Within HSE06, a (101) slab of rubidium cobalt selenide (RbCo2Se2) [I4/mmm] (11.0 Å film) is found to have a net moment of 1.00 μB/atom. Within HSEsol, the (11-20) surface of RbCrSe2 [P-3m1] (7.6 Å film) is found to have a net moment of 0.75 μB/atom. Within SCAN+rVV10, KMnCl3 [P4/mbm] (remark: not the ground state) is found to have a net moment of 1.00 μB/atom. MnIr4 [I4/m] was studied in r2SCAN (remark: not the ground state), where its net moment equals 0.68 μB/atom.